DFT results

H-decorated V_O near the interface between Al2O3 and GaN(0001), 2.7 Å into amorphous Al2O3 from interface 1 (Ga face, (0001), of GaN) by HISS (remark: one site in one model; shallow levels aren't counted; the passivant doesn't stay bonded at the defect; includes a wider rearrangement of the stack; its depth differs with its charge) => stable charge with the Fermi level at the VBM of GaN 3 e, stable charge with the Fermi level at the CBM of GaN -1 e
amorphous In-Ga-Zn oxide (In:Ga:Zn = 1:2:1), H atom (neighbours Zn at 1.64 Å (which has 3 O), Ga at 1.86 Å (4 O); nearest O at 2.41 and 2.54 Å) at interstitial H (charge -1; as H on metal; nearest metals Zn at 1.6 Å, Ga at 1.9 Å, Ga at 3.0 Å, Ga at 3.1 Å and Ga at 3.2 Å) by r2SCAN (remark: such values missed their lab check, which had only other elements; a learned potential made the glass; usually not the lowest form at this charge) => quadrupole coupling C_Q of ²H 0.061 MHz, field-gradient asymmetry η 0.32